First-principles data

When a CuPt-type Ga$_2$SbAs(10$\bar{1}$1) slab is calculated with r2SCAN+rVV10, the surface energy is 0.79 J/m². We ran DFT-r2SCAN on a SnTiMn$_2$Ba$_4$O$_{11}$(112) slab in #131 and found that its surface energy is 0.91 J/m². We ran DFT-r2SCAN on a ReRuO$_4$(102) slab in #30 and found that its surface energy is 1.64 J/m². When the (110) surface of ThMnAl in Imma is calculated with DFT-r2SCAN, the surface energy is 1.49 J/m². We ran r2SCAN+rVV10 on a SnPb$_3$Te$_4$(001) slab in #123 and found that its surface energy is 0.35 J/m². When a ZnGeSb$_2$(101) slab in #51 is calculated with r2SCAN+rVV10, the surface energy is 0.68 J/m². When a Hf$_3$Se(130) slab in #63 is calculated with DFT-r2SCAN, the surface energy is 1.49 J/m². We ran DFT-r2SCAN on the (21-30) surface of Ca2MnAl3 in P63/mmc and found that its surface energy is 1.08 J/m². When a BaSe$_2$S(100) slab in #35 is calculated with r2SCAN+rVV10, the surface energy is 0.62 J/m². When a Co$_2$Pa(103) slab in #141 is calculated with DFT-r2SCAN (remark: perhaps lowered by a distortion), the surface energy is 1.33 J/m². We ran r2SCAN+rVV10 on a RhSc$_3$O$_6$(01$\bar{1}$2) slab in #146 and found that its surface energy is 1.62 J/m². When a Mn$_3$SbAs(10$\bar{1}$0) slab in #156 is calculated with r2SCAN+rVV10 (remark: perhaps lowered by a distortion), the surface energy is 0.89 J/m². When a Pb$_9$CuPd$_8$CoZr$_9$(211) slab in #119 is calculated with DFT-r2SCAN, the surface energy is 1.46 J/m². When a Mn$_2$AsTe(10$\bar{1}$1) slab in #187 is calculated with DFT-r2SCAN, the surface energy is 0.54 J/m². We ran DFT-r2SCAN on a Rb₃AsTeSeS₂(10-1) slab in P2₁/c and found that its surface energy is 0.18 J/m². When the (10-1) surface of Si3B22C4 in P1 is calculated with DFT-r2SCAN (remark: may be polar), the surface energy is 2.71 J/m². When the (001) surface of CaZn3Fe8O16 in I-42d is calculated with r2SCAN+U, the surface energy is 1.09 J/m². We ran DFT-r2SCAN on a VTi$_6$O$_{12}$(2$\bar{1}$0) slab in #1 and found that its surface energy is 1.03 J/m². When the (001) surface of NiPd5P in P4/mmm is calculated with DFT-r2SCAN, the surface energy is 1.47 J/m². We ran r2SCAN+U on an orthorhombic FeNdO$_3$(112) slab and found that its surface energy is 1.28 J/m². We ran DFT-r2SCAN on a Ta$_2$Os$_2$Ir$_4$GaCu$_3$S$_{16}$(100) slab in #121 and found that its surface energy is 0.70 J/m². When a GaFeMn$_2$(001) slab in #44 is calculated with DFT-r2SCAN, the surface energy is 1.79 J/m². We ran DFT-r2SCAN on a PbSb2O6-type MnSb$_2$O$_6$(0001) slab and found that its surface energy is 0.68 J/m². When the (111) surface of LiMnAl2 in Fm-3m is calculated with DFT-r2SCAN, the surface energy is 1.24 J/m². When a Cd$_3$Pr(331) slab in #225 is calculated with DFT-r2SCAN, the surface energy is 0.87 J/m². When an AlTe(11$\bar{2}$0) slab in #160 is calculated with DFT-r2SCAN, the surface energy is 0.57 J/m². When an AuTlS$_2$(100) slab in #63 is calculated with DFT-r2SCAN, the surface energy is 0.15 J/m². We ran DFT-r2SCAN on a Zn$_3$MgSe$_4$(331) slab in #215 and found that its surface energy is 0.59 J/m². We ran DFT-r2SCAN on an AuPtHo(10$\bar{1}$0) slab in #189 and found that its surface energy is 1.36 J/m². We ran DFT-r2SCAN on a Mn$_2$O$_5$P(100) slab in #15 and found that its surface energy is 0.80 J/m². When the (105) surface of BaMn2Sb2 in I4/mmm is calculated with DFT-r2SCAN, the surface energy is 0.53 J/m². When an AlGaInMnTi$_4$(101) slab in #47 is calculated with DFT-r2SCAN, the surface energy is 1.74 J/m².